Zr₅Al₂C₃ in R3̄m, -4.5% biaxial strain in the (0001) plane | PBEsol | lattice strain Δd/d0 of the (0001) planes: 2.922 %
shandite Co₃Sn₂S₂, +1% biaxial strain in the (0001) plane | PBE | lattice strain Δd/d0 of the (0001) planes: -0.580 %
PbHgTe₂ in R3m, +3.6% biaxial strain in the (0001) plane | r²SCAN+D3(BJ) | lattice strain Δd/d0 of the (0001) planes: -3.484 %
La5YO9 in R3, +1.2% biaxial strain in the (0001) plane | PBE | lattice strain Δd/d0 of the (0001) planes: -1.410 %
In₂Ga₂SSe₃ in P3m1, +1.5% biaxial strain in the (0001) plane | PBE+D3(BJ) | lattice strain Δd/d0 of the (0001) planes: -0.856 %
BAlNP in R3m, +1% biaxial strain in the (0001) plane | PBEsol | lattice strain Δd/d0 of the (0001) planes: -0.299 %
Be in P6₃/mmc, +0.8% biaxial strain in the (0001) plane | PBEsol | lattice strain Δd/d0 of the (0001) planes: -0.037 %
Hf₉W₄S in P6₃/mmc, +1% biaxial strain in the (0001) plane | PBEsol | lattice strain Δd/d0 of the (0001) planes: -0.821 %
Nb₂VN₃ in P6̄m2, +3.6% biaxial strain in the (0001) plane | r²SCAN | lattice strain Δd/d0 of the (0001) planes: -1.056 %
NbMoN₂ in P3̄m1, +1% biaxial strain in the (0001) plane | r²SCAN | lattice strain Δd/d0 of the (0001) planes: -0.492 %
Ga3Al3As5Sb in P3m1, -1% biaxial strain in the (0001) plane | PBEsol | lattice strain Δd/d0 of the (0001) planes: 0.521 %
1T-SnSe2 in P-3m1, -1% biaxial strain in the (0001) plane | PBE+D3(BJ) | lattice strain Δd/d0 of the (0001) planes: 1.101 %
Ti₃Co₃Ge₂Si in P6̄, +2% biaxial strain in the (0001) plane | PBEsol | lattice strain Δd/d0 of the (0001) planes: -2.104 %
LiTaO3 in R-3c, +3% biaxial strain in the (0001) plane | r²SCAN | lattice strain Δd/d0 of the (0001) planes: -2.057 %
NiBrI in R3m, +1.5% biaxial strain in the (0001) plane | PBE+D3(BJ) | lattice strain Δd/d0 of the (0001) planes: -0.954 %
ordered W₀.₇₅Mo₀.₂₅ in R3̄m, +1% biaxial strain in the (0001) plane | r²SCAN | lattice strain Δd/d0 of the (0001) planes: -0.804 %